Calculated properties

cubic AlF3, ε_biax = -1% in the (001) plane by vdW-DF-cx (remark: doubtful) → hole mass (harmonic mean over directions) 2.622 m_e